DFT results

Ru(acac)3* → Ru(acac)2* + acac* on Zn-precovered Ru(0001) (15.7 Zn/nm²), 1.59 nm² cell, acac: acetylacetonate by rev-vdW-DF2 (remark: this method missed its lab check on clean surfaces' barriers; DFT didn't follow the whole path; it binds differently on the clean surface; the clean surface's value is doubtful) -> energy of the transition state less that on the clean surface, both relative to the gas 3.03 eV
chlorine-assisted abstraction H2O* + Cl* → HCl* + OH* on Ir(111) precovered with 7.8 Cl per nm², simulation cell of 1.03 nm² in the surface plane by RPBE//rev-vdW-DF2 (remark: the barrier may be too high, as the path starts above the reactants' lowest state; the search may have missed a lower arrangement of the layer; it binds differently on the clean surface) -> energy of the transition state less that on the clean surface, both relative to the gas 0.45 eV
the reaction O2* → 2 O* on Rh(111) precovered with 1.9 (MeCp) per nm², 1.57 nm² cell by RPBE//rev-vdW-DF2 (remark: the clean surface's value is doubtful; the clean surface's cell may differ in width) -> energy of the transition state less that on the clean surface, both relative to the gas -0.13 eV